First-principles data

r²SCAN+rVV10 gives the reaction B-O + NH3 → B-NH2 + H-O of one molecule with one B-O bond in B- and P-doped silica glass with B:P:Si = 3:2:14 (simulated as Si28B6P4O75) (single site chosen for a low-energy product: bond length 1.36 Å, B under attack bound to 3 O, departing O bound to 1 B and 1 Si with a bond angle of 149°) (remark: the glass is a bond-switching model) a ΔZPE of the pre-reaction complex (vs. free molecule + bare glass) of 0.16 eV and a ZPE correction to the TS energy (relative to the gas-phase molecule and the empty glass) of 0.03 eV.
r²SCAN+rVV10 predicts that the reaction Si-C + HF → Si-F + H-C of one molecule with one Si-C bond in hydrogenated amorphous silicon carbonitride (a-SiCN:H, 39 at.% H, Si36N22C28H54 cell) (single site selected for a low product, r(Si–C) = 1.89 Å, 1 H + 1 N + 2 C on the attacked Si, 1 H + 3 Si on the leaving C, angles to the bond 90°/110°/146°) (remark: the glass is a bond-switching model) has a ΔZPE of the pre-reaction complex (vs. free molecule + bare glass) of 0.05 eV, a ZPE correction to the TS energy (relative to the gas-phase molecule and the empty glass) of -0.02 eV and a zero-point energy correction to the reaction energy (relative to the free gas and the empty glass) of 0.11 eV.
r²SCAN+rVV10 gives the reaction Si-CH3 + HBr → Si-Br + CH4 of one molecule with one Si-CH3 bond in carbon-doped oxide (SiCOH) with two CH3 for every three Si (amorphous Si27C18O45H54 model) (one site picked for a low-lying TS, d(Si–C) = 1.85 Å, attacked Si bound to 3 O + 1 C, leaving C to 3 H + 1 Si, ∠Si–C–X = 110°, 111°, 112°) (remark: the glass is a bond-switching model) a ΔZPE of the pre-reaction complex (vs. free molecule + bare glass) of 0.05 eV, a ZPE correction to the TS energy (relative to the gas-phase molecule and the empty glass) of 0.09 eV and a vibrational zero-point term in the reaction energy (starting from the free molecule and the gas-free glass, ending with the by-product as free gas) of 0.08 eV.
r²SCAN+rVV10 predicts that the reaction Si-H + HCl → Si-Cl + H2 of one molecule with one Si-H bond in amorphous hydrogenated silicon carbide (a-SiC:H) containing 42 at.% hydrogen (Si40C44H60 model) (evaluated at one typical 1.48 Å bond, with the attacked Si centre forming one Si–H bond (1.48 Å) and three Si–C bonds (1.92, 1.93, 2.03 Å), and the displaced H linked to 1 Si) (remark: the glass is a bond-switching model) has a ΔZPE of the pre-reaction complex (vs. free molecule + bare glass) of 0.06 eV, a ZPE correction to the TS energy (relative to the gas-phase molecule and the empty glass) of 0.00 eV and a vibrational zero-point term in the reaction energy (starting from the free molecule and the gas-free glass, ending with the by-product as free gas) of -0.10 eV.